r2SCAN gives the (100) surface of argutite (GeO2) (t_film = 11.1 Å) an ionization potential of 8.85 eV.
PBEsol predicts that the (11-20) surface of VCoNiSi3 (R3m) (t_film = 5.7 Å) has a surface energy of 2.27 J/m2.